Calculated properties

RbSrInBr6 (P-31c) by r²SCAN+rVV10 → shortest In–Br distance 2.70 Å, shortest Sr–Br distance 3.04 Å, shortest Rb–Br distance 3.36 Å
Na3UGe2Te6 (C2/m) by r²SCAN+rVV10 → total magnetic moment per atom 0.00 Bohr magnetons per atom